PBEsol+SOC predicts that EuPd in Cmcm (remark: doubtful: the average over energy may be far from the value at the Fermi level itself, and can even change the other way) has a DOS within ~0.2 eV of EF of 3.393 states/eV per atom. r2SCAN predicts that MgTlO6Br in P312 (remark: doubtful: two programs disagree under PBEsol) has a theoretical energy band gap of 0.00 eV. AM05 predicts that BaIn4Sb2 in C2/m (remark: doubtful: it includes the strain energy of another functional's geometry) has a ΔEf of -0.27 eV per atom. HSE06 predicts that SrSn₃Ti₄O₁₂ in Amm2 (-1% [010] uniaxial strain) has a theoretical minimum direct energy gap of 2.395 eV. r2SCAN predicts that Cd₂Pb₂S₂SeTe in Amm2 has a ΔEf of -0.54 eV per atom. r²SCAN+SOC predicts that GeI₃F in Pnma (at 4.5 GPa) has an electron band mass of 0.63 m_0. WC predicts that InAl₂ in P3̄m1 (ε_biax = -2% in the (0001) plane) has a theoretical energy band gap of 0.00 eV. r2SCAN gives strontium oxide in P6₃/mmc (ε_biax = +2% in the (112̄0) plane) a theoretical minimum direct energy gap of 3.557 eV. In the lab, unstrained SrO (NaCl type, Fm-3m) shows a smallest direct gap of 5.79 eV (single crystal, 2 K, direct gap at X point).